Simulation summary

Within optB88-vdW on rev-vdW-DF2 geometries, an ordered monolayer of the alcohol C12H26O (R-OH → RO* + ½ H2, R = dodecyl) on (111) face of bare rhodium (Γ = 4.6 molecules nm⁻², 2/cell) (remark: not checked against measurements) is found to have a monolayer formation energy per molecule from the uncoated substrate and the vapor (negative values favorable) of -1.69 eV. The reaction Si-H* + SiH(NMe2)3 → Si-NMe2* + SiH2(NMe2)2 (ligand's swap with surface hydrogen) on H-saturated Si(100)-2×1 (two H per dimer, one on each Si) (cell area 1.18 nm²) was studied in r2SCAN+rVV10, where its ΔZPE (adsorbed reactants → transition state) equals 0.02 eV, its ΔE<sub>ZPE</sub> of the TS, referenced to infinitely separated reactants equals 0.03 eV, its zero-point vibrational energy (ZPVE) correction to the adsorption energy prior to reaction equals 0.01 eV and its ZPE contribution to ΔE<sub>rxn</sub> (separated products relative to separated reactants) equals 0.01 eV. Within DD-PBE0 on HSE06 geometries, a complex of a Li atom occupying an Al lattice site and a S atom occupying a N lattice site in w-AlN (charge +2, spin 3/2, about C3v symmetry, nucleus: N with 4 Al at 1.85 to 1.90 Å, 2.95 Å from the atom with the most spin, mean of 6 alike) (remark: the ground state is unsure) is found to have an isotropic part of the nitrogen-14 hyperfine tensor of 0.31 MHz, an axial part b of the ¹⁴N hyperfine interaction (A∥ = a<sub>iso</sub> + 2b) of 0.42 MHz, a ¹⁴N quadrupole coupling constant e²qQ/h of -0.08 MHz and an atomic spin population (Voronoi partitioning) of 0.019 electrons. Within HSE06 on r2SCAN+rVV10 geometries, γ-InSe (R3m) doped with As on 3.12% of the Se sites (5.3×10²⁰ cm⁻³) (bulk layered crystal, periodic neutral dopants, site beside 3 In (lower half of its layer, along z), undoped r2SCAN+rVV10 lattice, site symmetry 3m, no SOC) (remark: this method missed its lab check; another form is close in energy, and other methods may prefer it) is found to have a conductivity effective mass along c for the undoped host with rigid bands at the same hole concentration of 0.240 m0 and an optical (conductivity) effective mass of holes normal to the c axis (undoped host, RBA, same carrier density) of 1.33 m0. The recoil ejection of GaF2 from the surface of non-crystalline InGaZnO<sub>4</sub> with OH, rearranged, then with added HF at an areal density of 6.9 nm⁻² (outward momentum normal to the surface imparted to the entire GaF<sub>2</sub> moiety, attached via 2 Ga–O bonds with its Ga lying 1.08 Å beneath the topmost atom, 1.16 nm² simulation cell, 0 K) was studied in PBEsol on r2SCAN geometries (remark: not checked against measurements; a learned potential made the glass), where its energy to remove a neutral GaF<sub>2</sub> fragment to infinity without any relaxation equals 6.82 eV. Within rev-vdW-DF2//r2SCAN+rVV10, the reaction O-W(NtBu)2(NMe2)* → O-WH(NtBu)2* + MeN=CH2 (β-hydride elimination; following O-H* + W(NtBu)2(NMe2)2 → O-W(NtBu)2(NMe2)* + HNMe2; the grafted W is bonded to one O of the surface) on (101) surface of α-cristobalite SiO<sub>2</sub> with 4.9 Q³ silanols per nm² (cell area 1.63 nm²) (remark: not checked against measurements) is found to have a reaction energy to the separated products of 2.08 eV, a ΔE<sub>rxn</sub> to the adsorbed products, prior to product desorption of 1.61 eV and an E<sub>des</sub> of the gas-phase product of 0.47 eV. A Nb atom (in Cl3Nb; bonded to 3 Cl, and to 4 Si and 3 Co of the surface) of reacted NbCl5 (split into Cl3Nb (on Co and Si) and 2 × Cl (on Si)) on adsorbate-free CoSi<sub>2</sub>(111) cut to expose an intact Si-Co-Si sandwich layer (adsorbed at a surface density of 0.91 × 10¹⁴ per cm²) was studied in RPBE ΔSCF on r2SCAN+rVV10 geometries (remark: not checked against measurements; other products may be lower; less sure for a transition metal in a compound), where its XPS chemical shift of Nb 3d5/2 vs. Nb bonded to 5 Cl in NbCl<sub>5</sub>(g) (adsorbate-free surface work function added) equals -5.44 eV. an intermediate (IM) formed from AlF<sub>3</sub> and GeH<sub>2</sub> en route to the insertion product Al(GeH<sub>2</sub>F)F<sub>2</sub> in the gas phase (singlet state, old and new bonds both present) was studied in ωB97X-D3(BJ), where its entropy relative to the separated reactants at 298 K and 1 bar equals -138.9 J/(mol K), its aluminum–hydrogen interatomic distance for the additional bond joining the reactants equals 1.73 angstrom, its Al–H Mayer BO (additional inter-reactant bond) equals 0.45 and its sum of Hirshfeld atomic charges Σq over the fragment from reactant 1 equals -0.16 e. An O atom (bonded to 3 In and 1 Zn; to 3 In and 2 Zn without the defect; 3.79 Å from the defect) at interstitial H (charge +1; as a hydroxyl; nearest metals In at 2.5 Å, In at 2.6 Å, Zn at 2.7 Å, In at 2.8 Å and Zn at 2.9 Å) in indium zinc oxide (amorphous, 2 In per 1 Zn) was studied in HSE06 on r2SCAN geometries (remark: such values missed their lab check; a learned potential made the glass), where its C_Q(¹⁷O) equals 1.85 MHz. Cd on C's site in WC (P-6m2) (rich limits set by the pure elements or spontaneous vacancies, ignoring other compounds) was studied in PBEsol on r2SCAN geometries (remark: not checked against measurements), where its dissolution energy of Cd from bulk Cd (W-rich) equals 10.52 eV and its dissolution energy of Cd from bulk Cd (C-rich) equals 11.01 eV. Zn(C<sub>2</sub>H<sub>5</sub>)<sub>2</sub>_ad on the molybdenum (110) facet already bearing Cp ligands at a surface density of 2.3 nm⁻² (supercell area of 1.75 nm²) was studied in optB88-vdW//rev-vdW-DF2 (remark: the same calculation in rev-vdW-DF2 missed its lab check on clean surfaces; an adsorbed state may be short-lived; it may split as it lands; the clean surface's cell may differ in width), where its coverage-induced change in adsorption energy from the clean surface (positive if weaker) equals 0.10 eV. A complex of a Si atom occupying a Hf lattice site and a Ti atom occupying a Hf lattice site in HfO<sub>2</sub> (Pca2<sub>1</sub>, orthorhombic) (q = +1, S = 1/2, approximately C1 symmetry) was studied in hybrid DFT (HSE06) (remark: a lower, rearranged state exists; the electron may be partly the host's own), where its total spin-up minus spin-down population of the Hf atoms equals -0.01 electrons, its total spin-up minus spin-down population of the O atoms equals 1.03 electrons, its total spin-up minus spin-down population of the Si atoms equals -0.01 electrons and its total spin-up minus spin-down population of the Ti atoms equals 0.00 electrons. Within hybrid DFT (HSE06), a Nb atom occupying a Zr lattice site in baddeleyite (ZrO<sub>2</sub>) (charge -1, spin 1, about C1 symmetry, nucleus: Nb with 7 O at 2.11 to 2.28 Å, part of the defect and with the most spin) (remark: transition-metal guests' couplings missed their lab check; much of the isotropic part may be the PAW potential's error; the PAW potential put a test molecule's isotropic part far off; the orbital term is left out, and may be large) is found to have a principal component of A(⁹³Nb) with the smallest absolute value of -202 MHz, a ⁹³Nb HFC principal value (middle in magnitude) of -255 MHz, a ⁹³Nb principal hyperfine coupling constant of largest magnitude of -299 MHz and a core-polarisation contribution to A<sub>iso</sub>(⁹³Nb) of -43.2 MHz. Within HSE06 ΔSCF on r2SCAN geometries, a complex of a P atom occupying a C lattice site and a vanadium atom occupying a Si lattice site in 4H-SiC (4H polytype, charge +2, on the C site with 4 Si at 1.89 Å and the Si site with 4 C at 1.88 to 1.89 Å, atom: V with 4 C at 1.90 to 2.31 Å, 1 P at 2.34 Å and 3 Si at 2.62 to 2.63 Å, part of the defect) (remark: such values missed their lab check, which had only other elements) is found to have a 2p binding-energy shift of V with respect to vanadium (V) on a Si site, q = +1 of 0.10 eV. Within PBEsol ΔSCF on r2SCAN+rVV10 geometries, a Zr atom (bonded to 3 N and 5 C, and to N of the surface) of intact adsorbed ZrCp(NMe2)3 on TaN(100) (cubic, clean, distorted) (adsorbed at a surface density of 0.65 × 10¹⁴ per cm²) (remark: not checked against measurements; the thin slab distorts; the surface is metastable, as it has a lower form; the slab is probably too thin, so it may be 0.4 eV off; less sure for a transition metal in a compound) is found to have a core-level Zr 3d5/2 binding-energy shift (relative to Zr bonded to 3 N and 5 C in gaseous ZrCp(NMe2)3, after adding the adsorbate-free surface's work function) of -1.30 eV. The band of the C-H stretch of CH2 bonded to two C (the 2nd highest in wavenumber of 3 such; one mode per cell) at the reacting site after the step Ru(EtCp)2 → C14H17Ru* + H* (Ru(EtCp)2 dissociates at a C-H bond of an ethyl's CH3) on (2×2)-O/Ir(111), 0.25 ML in fcc hollow sites (1.0 nm² surface cell) was studied in rev-vdW-DF2 (remark: not checked against measurements; the product may have lower forms), where its IR intensity per cell from the dynamic dipole normal to the surface equals 6.9 km/mol. A Mn atom occupying a Ti lattice site in tetragonal SrTiO<sub>3</sub> (I4/mcm, tetragonal) (charge -2, spin 5/2, about Ci symmetry, nucleus: Ti with 6 O at 1.81 to 2.03 Å, 3.88 Å from the atom with the most spin, mean of 4 alike) was studied in hybrid DFT (HSE06) (remark: not checked against measurements; some of the distortion may be the host's own), where its nuclear quadrupole coupling constant C<sub>Q</sub> of ⁴⁷Ti equals -24.3 MHz and its quadrupolar asymmetry parameter η<sub>Q</sub> equals 0.24. Within HISS, substitutional nitrogen (N_O) near the interface in an amorphous Al<sub>2</sub>O<sub>3</sub>-on-In<sub>3</sub>GaZn<sub>2</sub>O<sub>8</sub> stack, both layers amorphous (6.9 Å into the amorphous In3GaZn2O8 from interface 1, at a site bonded to 1 Ga + 1 In + 2 Zn, Fermi level at the VBM of amorphous In3GaZn2O8, against N2 molecules and O2 molecules) (remark: one site in one model; not checked against measurements) is found to have a formation energy (q = 0) of 4.89 eV and a formation energy (q = -1) of 6.49 eV. A Zn atom occupying a Hf lattice site in HfZrO<sub>4</sub> (P-1, triclinic) (ordered alloy, chemical potentials referenced to the elemental phases) was studied in r2SCAN with HSE06 band edges (remark: not checked against measurements), where its midgap formation energy equals 7.76 eV and its favored charge state for the Fermi level at the gap center equals -2 e. Within ωB97M-V/C-PCM//B3LYP-D4, H-rich nitride or polysilazane cluster SiH<sub>2</sub>(NH<sub>2</sub>)-H: Si-H bond cleavage by aqueous OH⁻ (3 additional explicit H₂O, etchant at 1 mol L⁻¹, associative reaction path) (remark: this method missed its lab check) is found to have a relative free energy ΔG of the adduct INT3 at 25 °C with the separated reactants as reference of 7.2 kJ mol⁻¹, a TS4 Gibbs energy ΔG referenced to the separate reactants at 25 °C (Si–H bond rupture) of 42.2 kJ mol⁻¹, a relative Gibbs energy of intermediate 4 with respect to the separated reactants, with the bond broken and a new group attached to the center, at 25 °C of 4.7 kJ mol⁻¹, a Gibbs energy of the fifth transition state relative to the separated reactants (Si-N breaks and 2 H transfers, 25 °C) of 10.2 kJ/mol and a ΔG<sub>PC</sub> relative to isolated reactants (T = 25 °C) of -79.3 kJ mol⁻¹. Within RPBE at r2SCAN's lattice, Li on Ga's site next to P on N's site in wurtzite GaN (P63mc) (charge -2, C3v symmetry) is found to have a mean Li–N distance (defect Li to 3 N neighbours) of 1.964 angstrom. A Cl atom (in ClMoO2; bonded to Mo, and to Ga of the surface) of reacted MoO2Cl2 (split into ClMoO2 (on Ga and O) and Cl (on Ga)) on clean (010) surface of β-Ga<sub>2</sub>O<sub>3</sub> (adsorbed at a surface density of 0.73 × 10¹⁴ per cm²) was studied in HSE06 ΔSCF on r2SCAN+rVV10 geometries (remark: its lab check passed, but had no case like this; the surface is metastable, as it has a lower form; other products may be lower), where its BE(Cl 2p3/2) relative to E<sub>vac</sub> of the surface prior to adsorption (single-line experimental calibration) equals 205.05 eV. Within HISS, a Si dangling bond (backed by three Si, a centre of the Pb family) with added H near the interface of SiO<sub>2</sub>/Si(001) (model 2) (in the silicon, 1.1 Å away from interface 1) (remark: one site in one model; a lower structure may be missing; the same calculation in HSE06 missed its lab check) is found to have a binding energy E<sub>b</sub> referenced to an isolated H atom, positive for a bound state, with the defect charge unchanged at 0 of 3.41 eV, an E<sub>bind</sub> (isolated H atom reference, E<sub>F</sub> = E<sub>VBM</sub>(Si), > 0 if bound) of 3.41 eV, a dissociation energy to release a free H atom with the Fermi level at midgap of Si (positive if bound) of 3.41 eV and an energy gained on binding a free hydrogen atom when the Fermi level lies at the conduction band minimum of silicon of 3.31 eV. Within RPBE//r2SCAN+rVV10, the reaction OH* + N2H4 → NHNH2* + H2O (surface group's replacement) on hydroxylated anatase TiO2(001), with 4.7 terminal OH per nm² (1.28 nm² cell) (remark: not checked against measurements; a barrierless path may exist) is found to have a surface reaction barrier from the adsorbed reactant, E<sub>act</sub> of 0.73 eV, a transition-state energy relative to the separated reactants of 0.96 eV, an activation energy of the reverse reaction starting from the adsorbed products of 0.01 eV and an energetic span of the reaction path, desorption included (largest rise from any state to a later one) of 0.96 eV. The ligand transfer O* + CF4 → O-CF3* + F*, which hands F to a top Al atom (originally bonded to 3 O) on clean a-Al<sub>2</sub>O<sub>3</sub> (1.11 nm² supercell) was studied in r2SCAN+rVV10 (remark: not checked against measurements; one patch of a glass that a learned potential made), where its forward activation barrier starting from the adsorbed reactant equals 1.47 eV, its transition-state energy relative to the separated reactants equals 1.15 eV, its activation barrier in the reverse direction equals 3.63 eV and its overall barrier (largest rise from any state to a later one) equals 1.47 eV. A Ga atom (neighbours O at 1.89, 1.91, 1.94, 1.94 and 2.19 Å; nearest metal Ga at 3.05 Å) in amorphous In-Ga-Zn-O (In:Ga:Zn = 2:3:1) (no defects, quench #5) was studied in LAK ΔSCF on r2SCAN geometries (remark: not checked against measurements; a learned potential made the glass), where its Ga 2p BE shift vs. mean Ga BE of the defect-free film equals 0.31 eV. Within a collision-limit estimate on ωB97M-V//PBE0-D3(BJ), the gas-phase reaction La(C5Me5)3 → La(C5Me5)2 + C5Me5 (remark: not checked against measurements; the functionals disagree widely) is found to have a log10 of an upper bound on the high-pressure rate constant in s⁻¹ at 200 °C of -11.5, a log10 of an upper bound on the high-pressure rate constant in s⁻¹ at 300 °C of -5.5 and a log10 of an upper bound on the high-pressure rate constant in s⁻¹ at 400 °C of -1.3. Ru(tmm)(CO)3 adsorbed on Al/Ru-terminated RuAl(110) (tmm: trimethylenemethane) was studied in RPBE//rev-vdW-DF2 (remark: the same calculation in rev-vdW-DF2 missed its lab check; a pose with a barely broken bond is lower; some starts fell apart, so it may be short-lived), where its adsorption energy (negative values indicate binding) equals -0.92 eV and its formation energy w.r.t. Ru(s) + CH<sub>4</sub>(g) + H<sub>2</sub>O(g) + H<sub>2</sub>(g) equals 9.88 eV. interstitial O near the interface of SiO<sub>2</sub> on Si<sub>0.75</sub>Ge<sub>0.25</sub>(001) strained to Si (3.7 Å into amorphous SiO<sub>2</sub> from interface 2, bonded to 1 O + 1 Si at charge 0 and to 2 Si at charge -2) was studied in hybrid DFT (HSE06) (remark: one site in one model; one charge is only metastable; its depth differs with its charge; this method missed its lab check; includes rebonding), where its configuration coordinate displacement ΔQ for the 0/-1 transition equals 15.1 amu^½ Å. Within r2SCAN+rVV10, one Xe atom on free-standing monolayer h-BN with a triangular nine-atom hole (six B and three N) whose 9 rim atoms each carry one H (at the top of the permeation barrier) is found to have a mean outward in-plane relaxation of the nearest atoms around the opening, away from the guest of 0.06 angstrom. A vanadium interstitial in Ni<sub>3</sub>Si (Pm-3m, cubic) was studied in RPBE on r2SCAN geometries (remark: not checked against measurements; it pushes an atom of Ni off its site), where its solution energy of V relative to bulk V equals 3.46 eV. Within LAK on r2SCAN geometries, an O atom (bonded to 1 In and 2 Ga; 3.94 Å from the defect) at interstitial H (charge +1; as a hydroxyl; nearest metals Zn at 2.4 Å, Ga at 2.5 Å, Ga at 2.5 Å, In at 2.7 Å and In at 2.8 Å) in amorphous In-Ga-Zn-O (In:Ga:Zn = 1:4:1) (remark: such values missed their lab check; a learned potential made the glass) is found to have a C_Q(¹⁷O) of 5.84 MHz.